DFT results

compound, symmetry, case, theory, result
YFe2Al2, I4/mmm, spins ferromagnetic, PBEsol, a-axis length 4.030 Å; lattice parameter c 9.774 Å; mass density 5.326 g cm⁻³; mean nearest-neighbour (NN) spacing 2.413 Å
MgHg2Te3, #164, -, optB88-vdW, density of electronic states g(E) within roughly 0.2 eV on either side of the Fermi level 0.556 states/eV per atom
TlPbGeO3F, P-6m2, at 15 GPa, HSE06, a-axis length 5.444 Å; lattice parameter c 4.482 Å; mass density 7.957 g cm⁻³; mean nearest-neighbour (NN) spacing 1.971 Å; distance from lead to the closest atom in its first coordination shell 2.241 Å; maximum first-shell Pb–neighbour separation r_max 2.241 Å
Fe2ZnSi, #123, -, PBEsol+SOC, density of electronic states g(E) within roughly 0.2 eV on either side of the Fermi level 0.892 states/eV per atom; maximum atom-resolved spin moment 0.711 μ_B; highest atom-resolved orbital moment m_L in absolute value 0.033 μ_B